DFT results

- Si(100)-(2×1), with one H on each dimer atom, reaction Si-H* + HfI4 → Si-HfI3* + HI, 1.18 nm² cell: rev-vdW-DF2//r2SCAN+rVV10 (remark: r2SCAN+rVV10 missed its lab check on barriers) activation barrier (from the adsorbed state) 1.64 eV, transition-state energy (relative to the separated reactants) 1.18 eV
- reaction (Cp)* → cyclo[CCHCHCHCH]* + H* on Si-terminated CoSi2(111) precovered with 2.0 Co(Cp) per nm², simulation cell of 1.49 nm² in the surface plane: optB88-vdW//rev-vdW-DF2 (remark: not checked against measurements) reaction energy (each species adsorbed separately) -0.10 eV
- amorphous InGaZnO4 (cooled at 270 K/ps), Ga atom (bonded to 4 O; 2.63 Å from the defect) at an O vacancy (charge +2; the missing O was bonded to 1 In, 1 Ga and 2 Zn; nearest metals In at 2.4 Å, Zn at 2.4 Å, Ga at 2.6 Å, Zn at 3.0 Å and Zn at 3.2 Å): HSE06 on r2SCAN geometries (remark: such values missed their lab check; a learned potential made the glass) quadrupole coupling C_Q of ⁷¹Ga -20.7 MHz
- hexagonal carborundum [P63mc], 4H, (10-10)[-12-10] shear, all other stress components relaxed: r2SCAN (remark: on a k-mesh that may miss the band edges) calculated band gap (at 17.5% shear strain) 0.31 eV, calculated band gap (at 21% shear strain) 0.00 eV, calculated band gap (at 24.5% shear strain) 0.00 eV, calculated band gap (at 28% shear strain) 0.00 eV, calculated band gap (at 31.5% shear strain) 0.00 eV, calculated band gap (at 35% shear strain) 0.00 eV
- Al diffusion along the coincidence interface of Cu(111) with Ta-terminated WC-type TaN(0001), near-coincidence 4:3 cell, rotated through 30°, TaN layer under -0.6% and -0.6% in-plane strain: PBEsol (remark: the same calculation in r2SCAN missed its lab check; an idealized interface) migration barrier of the pair of substitutional Al and a vacancy on Cu sites (along [-101]) 0.57 eV, migration barrier of the pair of substitutional Al and a vacancy on Cu sites (along [1-21]) 0.57 eV
- NH2/H-terminated AlN(10-10) (one NH2 on each top-layer Al, one H on each top-layer N), surface N atom (bonded to 2 H and Al, and to Hf of the adsorbate; 0.1 Å above the adsorbate-free surface's top heavy atom; one of 2 alike) beside intact adsorbed HfCl4, θ = 1.08 nm⁻²: r2SCAN ΔSCF on r2SCAN+rVV10 geometries (remark: its lab check passed, but had no case like this) core-level N 1s binding energy (from the vacuum level of the adsorbate-free surface, calibrated to one measured line) 402.66 eV, core-level N 1s binding-energy shift (relative to the substrate's own line) 1.80 eV, initial-state part of the N 1s shift (relative to the substrate's own line) 0.90 eV, final-state (screening) part of the N 1s shift (relative to the substrate's own line) 0.90 eV
- amorphous 1:3:6 indium-gallium-zinc oxide, Ga atom (bonded to 4 O at 1.79 to 1.87 Å), no defects, quench #2: LAK on r2SCAN geometries (remark: such values missed their lab check; a learned potential made the glass) quadrupole coupling C_Q of ⁷¹Ga -17.4 MHz
- gas-phase ion-pair formation e⁻ + Si(NHtBu) → Si⁻ + NHtBu⁺ (rearranged) + e⁻: CCSD(T)//ωB97X-D3(BJ) (remark: not checked against measurements) thermochemical threshold energy at 0 K 7.81 eV
- freestanding (210)-oriented antipolar Pbca Hf0.5Zr0.5O2 thin film with a thickness of 8 cation layers, indices in the a, b, c = 10.0, 5.2, 5.1 Å setting, Hf/Zr alternating plane by plane, adsorbate-free: r2SCAN+rVV10 (remark: not checked against measurements) mean cation Bader charge in cation layer 7 (counted from the face with the higher vacuum level) 2.65 e, mean cation Bader charge in cation layer 8 (counted from the face with the higher vacuum level) 2.58 e
- isolated system of one neutral strontium atom and one neutral cadmium atom, zero of energy at infinitely separated atoms, lowest electronic state obtained: scalar-relativistic MP2 (remark: not checked against measurements) interaction energy (0.45 Å apart) 3664.3 eV, interaction energy (0.5 Å apart) 2663.6 eV, interaction energy (0.6 Å apart) 1525.5 eV, interaction energy (0.7 Å apart) 921.6 eV, interaction energy (0.8 Å apart) 558.0 eV, interaction energy (0.9 Å apart) 340.0 eV
- amorphous Ga-Zn oxide (Ga:Zn = 1:5), Zn atom (bonded to 3 O and 1 H; to 4 O without the defect; 1.83 Å from the defect) at an O vacancy holding one H (charge +1; as H on metal; the missing O was bonded to 4 Zn; nearest metals Zn at 1.8 Å, Zn at 1.9 Å, Zn at 1.9 Å, Zn at 2.7 Å and Ga at 3.8 Å): HSE06 on r2SCAN geometries (remark: such values missed their lab check; a learned potential made the glass) quadrupole coupling C_Q of ⁶⁷Zn -21.7 MHz
- monoclinic zirconium(IV) oxide [P21/c], N dopant on an O site paired with a C dopant on an O site, most stable geometry for each charge state: HSE06 (remark: not checked against measurements) transition level above valence band (+3/+2) 2.97 eV, pressure coefficient of the transition level's height above the valence band (+3/+2) -16 meV/GPa, pressure coefficient of the transition level's depth below the conduction band (+3/+2) 13 meV/GPa